DFT results

## Te2Se (R3m)
DFT-r2SCAN results
remark: signs depend on the cell's orientation
second-harmonic coefficient (d33): 267 pm/V
second-harmonic coefficient (d31): 68.9 pm/V
second-harmonic coefficient (d22): 53.5 pm/V

## Bi4Si3O12 (#220)
DFT-r2SCAN results
electron Frohlich coupling: 4.50
electron polaron binding: 272 meV
hole Frohlich coupling: 3.95
hole polaron binding: 237 meV
hole polaron mass: 4.1 m_e
mean longitudinal polar phonon: 57 meV

## layered perovskite Li2SrTa2O7 (#63), at T = 300 K
DFT-r2SCAN results
cubic forces at classical thermal displacements percent of harmonic: 15
four phonon percent of heat carrying phonons scattering: 13
tunnelling percent of conductivity: 19

## CaCr2O4 (Pmmn), at 300 K
r2SCAN+U results
median speed (heat carriers along the best direction): 3.6 km/s
median lifetime (heat carriers along the best direction): 11 ps